r²SCAN run on Fe8Ga [C2/m], (111) surface plane finished: surface energy = 2.46 J/m²
r²SCAN run on NiZnAl2 [Fm-3m], (111) surface, no spin (remark: perhaps lowered by a distortion) finished: surface energy = 0.68 J/m²